First-principles data

1. gaseous Zr(OMe)2, name: dimethoxozirconium: binary-encounter-Bethe (BEB) theory on G0W0 levels//ωB97X-D3(BJ) (remark: not checked against measurements; a ground state's spin is unsure; spin-contaminated) peak electron-impact total ionization cross section (TICS) 16.0 Å², electron energy E_max at peak ionization cross section 70 eV
2. HfF4 (100), reaction Hf(OH)2* + F* + H2O(g) → Hf(OH)3* + HF(g) at a top Hf atom (originally bonded to 6 F), 1.52 nm² cell: r2SCAN+rVV10 (remark: not checked against measurements) ΔE_rxn for the ligand-uptake step 0.34 eV
3. gaseous As(OH)3, name: trihydroxyarsine: binary-encounter-Bethe (BEB) theory on G0W0 levels//ωB97X-D3(BJ) (remark: not checked against measurements) electron-impact ionisation rate coefficient for Maxwellian electrons at kT = 2 eV 1.3e-16 m³/s, electron-impact ionisation rate coefficient for Maxwellian electrons at kT = 3 eV 1.3e-15 m³/s, electron-impact ionisation rate coefficient for Maxwellian electrons at kT = 5 eV 9.7e-15 m³/s, electron-impact ionisation rate coefficient for Maxwellian electrons at kT = 10 eV 5.6e-14 m³/s
4. NH2/OH/NH-terminated a-Si2N2O (1.7, 3.4 and 3.4 groups/nm², respectively), etch step (*NH)2(*O)Si(OH) + HF(g) + NH3(g) → (*NH)2(*O)SiF + H2O(g) + NH3(g) (HF replacing OH, with NH3 as the proton's relay), at the Si that starts bonded to O at 1.62, O at 1.66, N at 1.70 and N at 1.73 Å, whose 1.62 Å bond breaks, 1.18 nm² cell: r2SCAN+rVV10 (remark: not checked against measurements; its edge-sharing tetrahedra may be unusually reactive; one patch of a glass that a learned potential made; one site of one small amorphous model; the surface is metastable, as it has a lower form) reaction energy ΔE_r (free reactants → free products) -0.28 eV, energy of reaction from infinitely separated reactants to surface-bound products prior to desorption -1.15 eV, ΔE for desorbing both volatile reaction products 0.87 eV